First-principles data

hybrid DFT (HSE06) run on tetragonal Ba1 Pt1 Sn3 (space group I4mm, No. 107) (remark: without LO-TO splitting) finished: highest optical phonon frequency at Γ = 171 1/cm